According to harmonic transition-state theory on optB88-vdW//rev-vdW-DF2, the reaction IrCp(CO)2* → Ir(CO)2* + (Cp)* on Ir(111) (remark: the same calculation in rev-vdW-DF2 missed its lab check on barriers; an adsorbate's ring lies on the surface, and has nearly left its metal) has a log10(kf/s⁻¹) at 200 °C of 8.7, a log10(kf/s⁻¹) at 300 °C of 9.5 and a log10(kf/s⁻¹) at 400 °C of 10.0.
According to harmonic transition-state theory on optB88-vdW//rev-vdW-DF2, chlorine loss from adsorbed SiClI (SiClI* → SiI* + Cl*) on the Ni/Si-terminated NiSi(010) slab with bulk axes b < a < c (remark: the same calculation in rev-vdW-DF2 missed its lab check on barriers) has a log10(kf/s⁻¹) at 200 °C of 6.1, a log10(kf/s⁻¹) at 300 °C of 7.2, a log10(kf/s⁻¹) at 400 °C of 8.0 and a log10 kb (s⁻¹ per site, unit coverages) at 300 °C of 5.8.
According to harmonic transition-state theory on optB88-vdW//rev-vdW-DF2, cyclo[C(CH₂CH₃)CH₂CH₂CH₂CH₂]* -> cyclo[C(CH₂CH₃)CH₂CH₂CH₂CH]* + H* on Al-terminated Ni₂Al₃(101̄1) (remark: the same calculation in rev-vdW-DF2 missed its lab check on barriers) has a log10(kf/s⁻¹) at 200 °C of 3.3, a log10(kf/s⁻¹) at 300 °C of 5.1, a log10(kf/s⁻¹) at 400 °C of 6.4 and a log10 kb (s⁻¹ per site, unit coverages) at 300 °C of 0.3.
At the harmonic transition-state theory on r2SCAN+rVV10//rev-vdW-DF2 level, the elementary step CH₂CHCHCH* + O* → CH₂CHCCH* + OH* on Rh(100) (remark: the same calculation in rev-vdW-DF2 missed its lab check on barriers) shows a log10(kf/s⁻¹) at 200 °C, per site at unit coverages of -0.5, a log10(kf/s⁻¹) at 300 °C, per site at unit coverages of 1.8, a log10(kf/s⁻¹) at 400 °C, per site at unit coverages of 3.5 and a log10 kb (s⁻¹ per site, unit coverages) at 300 °C of -2.0.
According to harmonic transition-state theory on rev-vdW-DF2, the reaction H2* → 2 H* on Si-terminated IrSi(011) (axes b < a < c) precovered with 12.7 H per nm² (A = 1.57 nm²) (remark: this method missed its lab check on clean surfaces' barriers; DFT didn't follow the whole path) has a log10(kf/s⁻¹) at 200 °C of 9.3, a log10(kf/s⁻¹) at 300 °C of 9.6, a log10(kf/s⁻¹) at 400 °C of 9.8, a log10 kb (s⁻¹ per site, unit coverages) at 300 °C of 9.3 and a log10 γ (reaction probability per gas-phase collision with the surface, no blocking by the layer, 300 °C) of -1.8.
At the harmonic transition-state theory on optB88-vdW//rev-vdW-DF2 level, the reaction Al(CH₃)₂Cl* → Al(CH₃)Cl* + CH₃* on Al-terminated Al₃Ti(110) precovered with 3.6 CH₃CH(CH₃)O per nm² (A = 1.4 nm²) (remark: the same calculation in rev-vdW-DF2 missed its lab check on clean surfaces' barriers; the layer rearranges into a higher form than its reference, and a lower one may exist; an adsorbed state may be short-lived; no saddle, and the path may rise further; may be too fast, as any rise to the separated fragments isn't counted) shows a log10(kf/s⁻¹) at 200 °C of 5.8, a log10(kf/s⁻¹) at 300 °C of 6.8 and a log10(kf/s⁻¹) at 400 °C of 7.5.
At the harmonic transition-state theory on optB88-vdW//rev-vdW-DF2 level, the reaction SiH3Cl* → SiH2Cl* + H* on Si-terminated tetragonal MoSi2(112) precovered with 16.9 F per nm² (1.24 nm² cell) (remark: the same calculation in rev-vdW-DF2 missed its lab check on clean surfaces' barriers; the surface itself rearranges; the layer has a lower arrangement that the search missed; the layer rearranges into a higher form than its reference, and a lower one may exist; may include a further rebuilding of the surface) shows a log10(kf/s⁻¹) at 200 °C of -8.1, a log10(kf/s⁻¹) at 300 °C of -4.8 and a log10(kf/s⁻¹) at 400 °C of -2.4.
At the harmonic transition-state theory on optB88-vdW//rev-vdW-DF2 level, the reaction Al(N(CH3)2)3* → Al(N(CH3)2)2* + N(CH3)2* on Al-terminated RuAl(100) precovered with 14.9 Al per nm² (A = 1.61 nm²) (remark: the same calculation in rev-vdW-DF2 missed its lab check on clean surfaces' barriers; the surface itself rearranges; the layer is metastable; may be too fast, as any rise to the separated fragments isn't counted) shows a log10(kf/s⁻¹) at 200 °C of 3.2, a log10(kf/s⁻¹) at 300 °C of 5.0 and a log10(kf/s⁻¹) at 400 °C of 6.3.
According to harmonic transition-state theory on optB88-vdW//rev-vdW-DF2, the reaction SiCl3N(CH3)2* → N(CH3)2* + SiCl3* on Si-terminated HfSi(210) (axes b < c < a) (remark: the same calculation in rev-vdW-DF2 missed its lab check on barriers; only an estimate, as no saddle converged; further bonds break past the saddle) has a log10(kf/s⁻¹) at 200 °C of 12.2, a log10(kf/s⁻¹) at 300 °C of 12.2, a log10(kf/s⁻¹) at 400 °C of 12.3, a log10 kb (s⁻¹ per site, unit coverages) at 300 °C of -1.0 and a log10 γ at 300 °C, γ = reaction probability per gas-surface collision of 0.0.
According to harmonic transition-state theory on optB88-vdW//rev-vdW-DF2, the reaction Hf(CH3O)(MeCp)2(NH3)* → Hf(CH3O)(MeCp)2* + NH3* on Hf/N-terminated HfN(100) (remark: the same calculation in rev-vdW-DF2 missed its lab check on barriers) has a log10(kf/s⁻¹) at 200 °C of 1.0, a log10(kf/s⁻¹) at 300 °C of 3.0, a log10(kf/s⁻¹) at 400 °C of 4.5 and a log10 kb (s⁻¹ per site, unit coverages) at 300 °C of -2.7.
According to harmonic transition-state theory on rev-vdW-DF2, the reaction AlH2(N(CH3)3)* → AlH(N(CH3)3)* + H* on Al-terminated D023-ZrAl3(110) (remark: this method missed its lab check on barriers) has a log10(kf/s⁻¹) at 200 °C of 10.0, a log10(kf/s⁻¹) at 300 °C of 10.6, a log10(kf/s⁻¹) at 400 °C of 11.1 and a log10 kb (s⁻¹ per site, unit coverages) at 300 °C of 11.5.
According to harmonic transition-state theory on RPBE//rev-vdW-DF2, Ru(CH₂CHCHCH₂)(CO)₃* → Ru(CH₂CHCHCH)(CO)₃* + H* on Ru(0001) precovered with 10.1 O/nm² (A = 1.59 nm²) (remark: a ligand is bound by another atom than usual; may be too fast, as any rise to the separated fragments isn't counted; the reactant is unbound in this method, so this means little) has a log10(kf/s⁻¹) at 200 °C of 1.3, a log10(kf/s⁻¹) at 300 °C of 3.3 and a log10(kf/s⁻¹) at 400 °C of 4.8.
At the harmonic transition-state theory on r2SCAN+rVV10//rev-vdW-DF2 level, the reaction Ti(CH3)Cl3* → Ti(CH2)Cl3* + H* on Al-terminated γ-TiAl(110) precovered with 8.8 H per nm² (A = 1.37 nm²) (remark: the same calculation in rev-vdW-DF2 missed its lab check on clean surfaces' barriers; the energy of spin polarization is rev-vdW-DF2's; the slab's lower magnetic state isn't used; may be too fast, as any rise to the separated fragments isn't counted) shows a log10(kf/s⁻¹) at 200 °C of 0.2, a log10(kf/s⁻¹) at 300 °C of 2.5 and a log10(kf/s⁻¹) at 400 °C of 4.1.
At the harmonic transition-state theory on rev-vdW-DF2 level, the reaction AlH3(N(CH3)3)* → AlH2(N(CH3)3)* + H* on Al-terminated Al3Ta(110) precovered with 8.6 CH3O per nm² (A = 1.4 nm²) (remark: this method missed its lab check on clean surfaces' barriers; an adsorbed state may be short-lived; it may split as it lands; the layer has a lower arrangement that the search missed; the surface itself rearranges; the layer rearranges into a higher form than its reference, and a lower one may exist; only an estimate, as no saddle converged; may be too fast, as any rise to the separated fragments isn't counted) shows a log10(kf/s⁻¹) at 200 °C of 4.2, a log10(kf/s⁻¹) at 300 °C of 5.2 and a log10(kf/s⁻¹) at 400 °C of 5.9.
At the harmonic transition-state theory on rev-vdW-DF2 level, dissociation of adsorbed CH₂NH₂ into CHNH₂* and H* on Al-terminated NiAl(100) (remark: this method missed its lab check on barriers) shows a log10(kf/s⁻¹) at 200 °C of -1.1, a log10(kf/s⁻¹) at 300 °C of 1.5, a log10(kf/s⁻¹) at 400 °C of 3.4 and a log10 kb (s⁻¹ per site, unit coverages) at 300 °C of 2.5.
At the harmonic transition-state theory on rev-vdW-DF2 level, the HCl* to Cl* + H* step over Si-terminated Mo₃Si(110) pre-covered by C at 8.9 per nm² (A = 1.35 nm²) (remark: this method missed its lab check on clean surfaces' barriers; the surface itself rearranges; may include a further rebuilding of the surface) shows a log10(kf/s⁻¹) at 200 °C of 11.1, a log10(kf/s⁻¹) at 300 °C of 11.3, a log10(kf/s⁻¹) at 400 °C of 11.5 and a log10 kb (s⁻¹ per site, unit coverages) at 300 °C of -2.4.
At the harmonic transition-state theory on r2SCAN+rVV10//rev-vdW-DF2 level, CH₃OH* → CH₃* + OH* on N(CH₃)₂-precovered Mo(110) (4.5 N(CH₃)₂/nm²) (A = 1.12 nm²) (remark: the same calculation in rev-vdW-DF2 missed its lab check on clean surfaces' barriers; the layer rearranges into a higher form than its reference, and a lower one may exist; only an estimate, as no saddle converged) shows a log10(kf/s⁻¹) at 200 °C of 6.8, a log10(kf/s⁻¹) at 300 °C of 7.9, a log10(kf/s⁻¹) at 400 °C of 8.7, a log10 kb (s⁻¹ per site, unit coverages) at 300 °C of -8.2 and a log10 γ (reaction probability per gas-phase collision with the surface, no blocking by the layer, 300 °C) of -4.8.
According to harmonic transition-state theory on optB88-vdW//rev-vdW-DF2, Ti(C₆H₆)₂(ads) → Ti(C₆H₆)(ads) + C₆H₆(ads) on C54-TiSi₂(131), Si/Ti-terminated, Miller indices referred to axes a < b < c (remark: the same calculation in rev-vdW-DF2 missed its lab check on barriers; the saddle is mainly another motion than the bond's breaking) has a log10(kf/s⁻¹) at 200 °C of 6.3, a log10(kf/s⁻¹) at 300 °C of 7.2, a log10(kf/s⁻¹) at 400 °C of 7.9, a log10 kb (s⁻¹ per site, unit coverages) at 300 °C of -8.5 and a log10 γ at 300 °C, γ = reaction probability per gas-surface collision of 0.0.
According to harmonic transition-state theory on RPBE//rev-vdW-DF2, SiH₂I₂* → SiHI₂* + H* on Co/Si-terminated CoSi(100) with 1.9 (Cp) per nm² already adsorbed (A = 1.56 nm²) (remark: it may split as it lands) has a log10(kf/s⁻¹) at 200 °C of 9.5, a log10(kf/s⁻¹) at 300 °C of 10.2 and a log10(kf/s⁻¹) at 400 °C of 10.7.
At the harmonic transition-state theory on optB88-vdW//rev-vdW-DF2 level, the decomposition of the NO adsorbate to N and O adatoms on mixed Si/Ti-terminated Ti₅Si₃(0001) (remark: the same calculation in rev-vdW-DF2 missed its lab check on barriers; the program warned about an electronic state) shows a log10(kf/s⁻¹) at 200 °C of 11.8, a log10(kf/s⁻¹) at 300 °C of 12.0 and a log10(kf/s⁻¹) at 400 °C of 12.1.
At the harmonic transition-state theory on optB88-vdW//rev-vdW-DF2 level, the reaction TaCp2(NH)* → TaCp(NH)* + (Cp)* on N-terminated ε-TaN(10-11) (remark: the same calculation in rev-vdW-DF2 missed its lab check on barriers; the barrier may be far too high, as the path may not begin at the reactant's lowest pose; an earlier saddle may be higher) shows a log10(kf/s⁻¹) at 200 °C of 8.7, a log10(kf/s⁻¹) at 300 °C of 9.8, a log10(kf/s⁻¹) at 400 °C of 10.5 and a log10 kb (s⁻¹ per site, unit coverages) at 300 °C of 2.2.
According to harmonic transition-state theory on r2SCAN+rVV10//rev-vdW-DF2, *SiHF₂ → *SiF₂ + *H over Pt(111) (remark: the same calculation in rev-vdW-DF2 missed its lab check on barriers; the saddle is mainly another motion than the bond's breaking) has a log10(kf/s⁻¹) at 200 °C of 11.9, a log10(kf/s⁻¹) at 300 °C of 11.9, a log10(kf/s⁻¹) at 400 °C of 12.0 and a log10 kb (s⁻¹ per site, unit coverages) at 300 °C of 0.8.
At the harmonic transition-state theory on optB88-vdW//rev-vdW-DF2 level, AlH(CH₃)₂* dissociation to Al(CH₃)₂* + H* over Cl-precovered (9.6 nm⁻²), Al-terminated θ-CuAl₂(001) (A = 1.46 nm²) (remark: the same calculation in rev-vdW-DF2 missed its lab check on clean surfaces' barriers; the surface itself rearranges; the layer rearranges into a higher form than its reference, and a lower one may exist; the layer has a lower arrangement that the search missed; may include a further rebuilding of the surface) shows a log10(kf/s⁻¹) at 200 °C of 9.4, a log10(kf/s⁻¹) at 300 °C of 9.9 and a log10(kf/s⁻¹) at 400 °C of 10.2.
At the harmonic transition-state theory on r2SCAN+rVV10//rev-vdW-DF2 level, the CH₄* → CH₃* + H* step on NbSi₂(101̄2) with Si termination and 7.8 CH₃ per nm² preadsorbed (A = 1.53 nm²) (remark: the same calculation in rev-vdW-DF2 missed its lab check on clean surfaces' barriers; the surface itself rearranges; may include a further rebuilding of the surface) shows a log10(kf/s⁻¹) at 200 °C of -2.9, a log10(kf/s⁻¹) at 300 °C of -0.7, a log10(kf/s⁻¹) at 400 °C of 0.8 and a log10 γ (reaction probability per gas-phase collision with the surface, no blocking by the layer, 300 °C) of -12.4.